When orthorhombic ordered Ga0.5Al0.5 [Cmmm, No. 65] is calculated with DFT (PBEsol), the lattice constant a is 2.784 Å, the lattice constant b is 4.961 Å, the lattice constant c is 4.965 Å, the density is 4.684 g/cm³ and the mean distance to the nearest neighbour is 2.784 Å.
When trigonal ordered In0.5Ga0.25Al0.25N [P3m1, No. 156] (at p = 6 GPa) is calculated with DFT (PBE), the lattice constant a is 3.321 Å, the lattice constant c is 10.95 Å, the density is 6.074 g/cm³, the mean distance to the nearest neighbour is 1.968 Å, the shortest distance from Al to its first shell of neighbours is 1.856 Å and the longest distance from Al to its first shell of neighbours is 1.989 Å.